Simulation summary

With r²SCAN, we obtain for YMgPt4Ga2 (R-3m) a DOS at the Fermi level (SOC included) of 0.45 per eV per atom.